ordered Hf0.5Zr0.5O2 (Pc, #7), Hf-site W next to a Hf vacancy, polar orthorhombic phase, Hf and Zr in alternate (001) planes, charge -1, spin 1/2, about C1 symmetry, nucleus: W with 7 O at 1.74 to 2.30 Å, part of the defect, 3.67 Å from the atom with the most spin by r2SCAN on HSE06 geometries (remark: transition-metal guests' couplings missed their lab check; this charge is never the stable one; the isotropic part lacks core polarization; in a test radical the isotropic part was over 25% off the all-electron value) → anisotropic ¹⁸³W hyperfine coupling constant b (A∥ = a + 2b) -0.05 MHz
monoclinic hafnium(IV) oxide, Hf-site La next to Hf-site W, charge 0, spin 1/2, about C1 symmetry, nucleus: W with 7 O at 1.92 to 2.23 Å, part of the defect and with the most spin by HSE06 (remark: transition-metal guests' couplings missed their lab check; the orbital term is left out, and may be large; the isotropic part lacks core polarization; in a test radical the isotropic part was over 25% off the all-electron value) → anisotropic ¹⁸³W hyperfine coupling constant b (A∥ = a + 2b) 33.5 MHz
cubic diindium trioxide, In-site W next to an In vacancy, charge +1, spin 1/2, on the In site with 6 O at a mean 2.18 Å and the In site with 6 O at a mean 2.19 Å, about C1 symmetry, nucleus: W with 6 O at 1.78 to 2.15 Å, part of the defect, 5.44 Å from the atom with the most spin by r2SCAN on HSE06 geometries (remark: transition-metal guests' couplings missed their lab check; this charge is never the stable one; the isotropic part lacks core polarization; in a test radical the isotropic part was over 25% off the all-electron value) → anisotropic ¹⁸³W hyperfine coupling constant b (A∥ = a + 2b) 0.02 MHz